{"formula": "hexagonal La (0001)/TiC (100) interface", "xc": "r2SCAN+rVV10", "work of separation [J/m²]": 2.24, "shortest distance across [Å]": 2.56, "contact potential [eV]": -1.23}
{"formula": "Fm-3m NaF(100) on Pm-3m Ca3BiN(100)", "xc": "r2SCAN+rVV10", "work of separation [J/m²]": 0.437, "shortest distance across [Å]": 2.38, "interface dipole [eV]": -0.981}
{"formula": "SrSn₂As₂ (0001)/RbAu (110) interface", "xc": "r2SCAN+rVV10", "remark": "this method failed a lab check: work of separation", "work of separation [J/m²]": 0.472}
{"formula": "Immm Li2PdO2(011) on P42/mnm SnO2(101)", "xc": "r2SCAN+rVV10", "work of separation [J/m²]": 1.55, "shortest distance across [Å]": 1.78, "interface dipole [eV]": -2.29}
{"formula": "VH₂ (110)/ZnGeAs₂ (101) interface", "xc": "r2SCAN+rVV10", "remark": "this method failed a lab check: work of separation", "work of separation [J/m²]": 1.18}
{"formula": "Ca (100)/V (100) interface", "xc": "r2SCAN+rVV10", "work of separation [J/m²]": 1.47, "shortest distance across [Å]": 2.83, "contact potential [eV]": -1.01}
{"formula": "Ag (111) bonded to zircon-structured HfSiO₄ (100)", "xc": "r2SCAN+rVV10", "remark": "this method failed a lab check: a work of adhesion's change between two substrates", "work of separation [J/m²]": 0.670, "work of adhesion (at most twice the metal's surface energy) [J/m²]": 0.670, "contact angle [degrees]": 117}
{"formula": "CaCO₃ (10-14)/MgSiN₂ (010) interface", "xc": "r2SCAN+rVV10", "work of separation [J/m²]": 0.959, "shortest distance across [Å]": 1.98, "interface dipole [eV]": 0.236}